DFT results

unsupported 5-cation-layer Hf0.5Zr0.5O2 (211) slab cleaved from the antipolar Pbca phase, indexed with a = 10.0 Å, b = 5.2 Å, c = 5.1 Å, alternating Hf/Zr layers, coverage of 8 H2O per 90 Å² surface cell on each side | PBEsol on r²SCAN+rVV10 geometries (remark: not checked against measurements) | formation energy relative to monoclinic P21/c bulk and gas-phase H2O at 0 K: -64.0 meV per cation
free-standing (-101) slab of monoclinic (P21/c) HfO2 with 8 cation layers, H2O coverage of 3 per 35 Å² on each side | one-shot HSE06 on r²SCAN+rVV10 orbitals and geometries (remark: not checked against measurements) | formation energy relative to monoclinic P21/c bulk and gas-phase H2O at 0 K: -56.1 meV per cation
unsupported 8-cation-layer ZrO2 (210) slab cleaved from the antipolar Pbca phase, Miller indices referred to a 10.1 × 5.3 × 5.1 Å cell, 6 H2O adsorbed per 74 Å² surface cell on each side | r²SCAN+rVV10 (remark: not checked against measurements) | formation energy relative to monoclinic P21/c bulk and gas-phase H2O at 0 K: -61.7 meV per cation | total energy of the corresponding bulk phase relative to the bulk m-phase (P21/c): 21.0 meV per cation